According to HSE06, a neutral Zr vacancy (site 4 of 4) in Zr4VC2N3 in Imm2 (30-atom cell, from the pure elements) (remark: doubtful: it includes the strain energy of another functional's geometry) has a formation energy E_f of 3.44 eV.
At the mBEEF level, a neutral Sb interstitial in Ga6PSb5 in Pmm2 (24-atom cell, from the pure elements) (remark: doubtful: it includes the strain energy of another functional's geometry) shows a formation energy E_f of 3.50 eV.
At the PET-OMAD-S (machine-learned potential) level, a neutral V_Al center (site 1 of 2) in hexagonal YNi2Al3 in No. 191 (relative to the pure elements, supercell of 36 atoms) shows a formation energy E_f of 2.63 eV.
According to r2SCAN, a neutral V_Cd center (site 1 of 2) in orthorhombic Cd3S2Se in No. 71 (relative to the pure elements, supercell of 30 atoms) has a formation energy E_f of 2.89 eV.
According to SevenNet-l3i5 (machine-learned potential), a neutral V_O center in monoclinic LaAg2O4 in No. 15 (relative to the pure elements, supercell of 28 atoms) has a formation energy E_f of 1.19 eV.
At the r2SCAN level, a neutral V_Pt center in cubic platinum ditelluride in No. 205 (24-atom cell, Pt-rich growth conditions) (remark: doubtful) shows a formation energy E_f of 0.51 eV.
At the SevenNet-0 (machine-learned potential) level, a neutral In-on-Ga antisite (site 6 of 6) in InGa3Sb4 in R3m (48-atom cell, from the pure elements) shows a formation energy E_f of 0.07 eV.
According to PBEsol, a neutral V_Si center (9-fold site) in hexagonal MgRh6Si4 in No. 187 (relative to the pure elements, supercell of 33 atoms) has a formation energy E_f of 5.12 eV.
At the r²SCAN+SOC level, a neutral Sc_Pt center in tetragonal ScPt2Zn in No. 139 (relative to the pure elements, supercell of 32 atoms) shows a formation energy E_f of 1.49 eV.
At the PET-OMAD-S (machine-learned potential) level, a neutral Nb_Al center (site 2 of 4) in rhombohedral Hf3NbAl8 in No. 160 (relative to the pure elements, supercell of 48 atoms) shows a formation energy E_f of 0.43 eV.
At the HSE06 level, a neutral Ni-on-Si antisite in orthorhombic TiNiSi in Pnma (24-atom cell, from the pure elements) (remark: doubtful: it includes the strain energy of another functional's geometry) shows a formation energy E_f of 2.79 eV.
According to vdW-DF2, a neutral O_i center in tetragonal Ni6Zn2C in No. 123 (relative to the pure elements, supercell of 36 atoms) (remark: doubtful: it includes the strain energy of another functional's geometry) has a formation energy E_f of 1.30 eV.
At the AM05 level, a neutral Rb vacancy in Rb2NaVF6 in Fm-3m (30-atom cell, from the pure elements) (remark: doubtful: it includes the strain energy of another functional's geometry) shows a formation energy E_f of 2.60 eV.
At the r2SCAN level, a neutral Ru vacancy in Sc4RuCu2Zn in R-3m (32-atom cell, from the pure elements) shows a formation energy E_f of 2.03 eV.
At the HSE06 level, a neutral V_Li center in orthorhombic K2LiSb in No. 63 (relative to the pure elements, supercell of 32 atoms) (remark: doubtful: it includes the strain energy of another functional's geometry) shows a formation energy E_f of 1.73 eV.
According to PET-OMAD-S (machine-learned potential), a neutral V_Ga center (14-fold site) in tetragonal Ir3PtGa4 in No. 123 (relative to the pure elements, supercell of 32 atoms) has a formation energy E_f of 1.70 eV.